{"compound": "Li3UO4 (lithium uranium oxide)", "space_group": "I4/mmm, No. 139", "system": "(100) surface plane, film thickness 11.1 Å", "method": "HSE06", "remark": "doubtful: it includes the strain energy of another functional's geometry", "surface energy σ [J/m²]": 0.71}
{"compound": "Mg-La-Ag compound Mg5LaAg4", "space_group": "P4/mmm, No. 123", "system": "(110) surface plane, film thickness 9.3 Å", "method": "r2SCAN", "surface energy σ [J/m²]": 0.86}